Computed values

Task: estimate the DFT-PBEsol result for the band of the rock of CH3 bonded to Si (the highest in wavenumber of 3 such; 3 modes per cell) at the reacting site before the step O-SiMe3* + SiH2(NEt2)2 → O-SiH2(NEt2)* + SiMe3(NEt2) (earlier: SiMe3(NMe2) binds at O-H and loses NMe2 as HNMe2) on low-cristobalite SiO$_2$(101) (single-silanol coverage: 4.9 nm⁻²) (cell covering 1.6 square nanometres) (remark: not checked against measurements).
Answer: surface-normal component of the infrared intensity per cell 50 km/mol